| formula | symmetry | functional | remark | formation energy referenced to the P21/c phases of NaNiO2 and LiNiO2 [meV/atom] |
|---|---|---|---|---|
| triclinic LiNaNi2O4 | P-1 | LDA+U+SOC | doubtful: it includes the strain energy of another functional's geometry | 21.34 |